formula  space group  functional  remark  top zone-centre optical mode [cm⁻¹]
Al2As3B  Imm2, No. 44  PBEsol  without LO-TO splitting  598